B3LYP-D4/C-PCM gives the aqueous cleavage of the Hf-O bond of Hf(OH)3-OZr(OH)3 (a cluster model of doped or mixed HfO2) by water (hydrolyzed in pure water, 3 more waters included explicitly) (remark: this method missed its lab check; the metal has fewer neighbors than in many solids, so may react far more easily than its film; the metal may hold too few waters; ωB97M-V's barriers on metals are below measured ones; forms with a further bridge, which can be much lower, were left out) a Gibbs free energy increase at 25 °C between the two points that define the ωB97M-V barrier of 48.0 kJ mol⁻¹. r²SCAN gives Rh$_{\mathrm{Al}}$ in α-Al$_{2}$O$_{3}$ (R-3c) (μ$_{tot}$(q = +1) = 1 μB, μ$_{tot}$(q = 0) = 0 μB) (remark: such values missed their lab check) a FWHM at 0 K of the luminescence from electron capture by a centre of charge +1 of 0.69 eV. r2SCAN molecular dynamics predicts that a recoiling Si atom in SiO2 (α-quartz structure, bonded to 4 O, 180-atom cell at 0 K, kicked about 3° off the line of one of its bonds, towards that neighbour, 3° from pointing at a bonded neighbour, 109° from the c axis, on a line that passes 0.1 Å from the O atom 1.6 Å ahead) has a largest single-atom E$_{kin}$ excluding the struck atom, following a recoil of 29.7 eV of 16.8 eV. r²SCAN predicts that Ti at the Mo(110)/α-quartz SiO$_{2}$(0001) coincidence interface with O-terminated SiO$_{2}$ (solute occupying an Mo site 0.9 Å from the interface plane, one per 1.19 nm², surface cells matched 17:6, rotated by 4.7°, SiO$_{2}$ strained -0.9% and -4.3%) (remark: not checked against measurements; an idealized interface, with no sites tried inside the SiO2; the partner has distorted) has an E$_{seg}$ relative to a substitutional site in bulk Mo (negative if bound) of -0.88 eV. LAK on r2SCAN geometries predicts that an O atom (bonded to 4 In; to 3 In without the defect; 2.80 Å from the defect) at interstitial H (charge -1; as a hydroxyl; nearest metals Ga at 2.4 Å, In at 2.5 Å, Ga at 2.6 Å, In at 2.6 Å and In at 2.7 Å) in amorphous In-Ga oxide (In:Ga = 2:1) (remark: such values missed their lab check; a learned potential made the glass; metals trap two of the electrons, and in HSE06 such forms are almost never as stable as charge +1) has a ¹⁷O quadrupolar coupling constant C_Q of -2.38 MHz. ωB97X-D3(BJ) gives the gas-phase protolysis TiBr4 + HCl → TiBr3Cl + HBr an entropy of the singlet transition state relative to the separated reactants at 298 K and 1 bar of -122.2 J/(mol K) and a ZPE correction to the singlet barrier height measured from the isolated reactants of -4.0 kJ mol⁻¹. rev-vdW-DF2 + harmonic transition-state theory gives inward diffusion of C at the Co/Si-terminated CoSi2(110) surface (1.2 C atoms/nm², from its most stable site on the surface to that up to 2.15 Å deep) (remark: not checked against measurements; a lower route may have been missed) a log₁₀(k/s⁻¹) at 200 °C of 5.9, a log₁₀(k/s⁻¹) at 300 °C of 7.1 and a log₁₀(k/s⁻¹) at 400 °C of 8.0. PBE0-D3(BJ) gives the gas-phase reaction Al(NMe2)3 → AlH(NMe2)2 + MeN=CH2 a size of the imaginary frequency along the reaction coordinate at the transition state of 491 1/cm, a r‡(C···H), breaking of 1.823 Å, a r‡(Al···N), breaking of 1.999 Å and a length of the incipient Al-H bond at the first-order saddle point of 1.710 Å. ωB97M-V/SMD//B3LYP-D4 gives the breaking of the Ge-O bond in a cluster model of SiGe oxide, GeF$_{3}$-OSiH$_{3}$, on reaction with HCl in the aqueous phase (associative mechanism, 3 additional explicit waters, preformed etchant complex at 1 mol/L) (remark: this method missed its lab check) a relative electronic energy of the pre-reactive complex (separated reactants set to zero) of -20.8 kJ mol⁻¹, an electronic energy of the first intermediate (adduct) relative to the separated reactants of -88.9 kJ mol⁻¹, an electronic energy of the second transition state relative to the separated reactants (Ge-O forms and H transfer) of -72.0 kJ/mol, an electronic energy of the second intermediate (adduct) relative to the isolated reactants of -103.7 kJ mol⁻¹, a ΔE(TS3, H transfer) relative to isolated reactants of -103.2 kJ mol⁻¹ and an electronic energy of the third intermediate (an adduct) with respect to the isolated reactants of -106.7 kJ mol⁻¹. optB88-vdW//rev-vdW-DF2 gives c-[CH$_{2}$CH$_{2}$CH$_{2}$CH$_{2}$CH] adsorbed on NbSi$_{2}$(10-12) with Si termination (remark: the same calculation in rev-vdW-DF2 missed its lab check) an energy of formation from CH$_{4}$(g) and H$_{2}$(g) of 3.07 eV. optB86b-vdW on r2SCAN geometries gives Ru on C's site in ZrC (Fm-3m) (remark: not checked against measurements) a heat of solution of ruthenium (references: bulk Ru, diamond-phase carbon) of 6.29 eV. r2SCAN-D4//PBE0-D3(BJ) predicts that the gas-phase reaction Sc(Me-amd)3 → Sc(Me-amd)2(CH3) + CH3NCNCH3 (Me-amd: N,N'-dimethylacetamidinate) (remark: not checked against measurements) has an enthalpy of reaction at 298 K of 265.6 kJ mol⁻¹. r²SCAN gives an O atom (bonded to 2 Ga and 1 Zn; 2.74 Å from the defect) at an O vacancy holding two H (charge +2; as one H on metal and a hydroxyl; the missing O was bonded to 2 Ga and 1 Zn; nearest metals Ga at 1.8 Å, Zn at 1.9 Å, Ga at 2.4 Å, In at 2.8 Å and Zn at 3.6 Å) in amorphous InGaZnO4 (cooled at 270 K/ps) (remark: such values missed their lab check; a learned potential made the glass; includes a lasting rearrangement of the glass) a ¹⁷O quadrupolar coupling constant C_Q of -5.17 MHz and a quadrupolar asymmetry parameter η$_{Q}$ of 0.70. ωB97M-V//PBE0-D3(BJ) gives the gas-phase reaction Al(NMe2)2 → Al(NMe2) + NMe2 (remark: not checked against measurements) a DH_298 (bond dissociation enthalpy) of 178.1 kJ mol⁻¹, a Δ$_{r}$G (298 K, 1 bar) of 127 kJ mol⁻¹, a Δ$_{r}$G (500 K, 1 bar) of 92 kJ mol⁻¹ and a Δ$_{r}$G (700 K, 1 bar) of 57 kJ mol⁻¹. r2SCAN+rVV10 gives the reaction Si-Si + HCl → Si-Cl + H-Si of one molecule with one Si-Si bond in hydrogenated a-SiC containing 42 atom % H (Si$_{40}$C$_{44}$H$_{60}$ supercell) (at one 2.39 Å bond picked as typical, with the attacked Si bonded to 1 H, 2 C and 1 Si, and the leaving Si to 2 C and 2 Si at angles of 95°, 115° and 130° to the bond, before the molecule comes) (remark: the glass is a bond-switching model) a partial charge of the attacked silicon from Bader analysis of 2.00 e and a Bader charge of the leaving silicon of 1.65 e. rev-vdW-DF2 gives atomic F adsorbed on Rh(111) precovered with 4.0 I per nm² (1.01 nm² cell) an adsorbate net charge from Bader charge analysis of -0.64 e, a work function change upon adsorption, ΔΦ of 0.22 eV and an ω$_{max}$ of the adsorbate (harmonic) of 418 1/cm.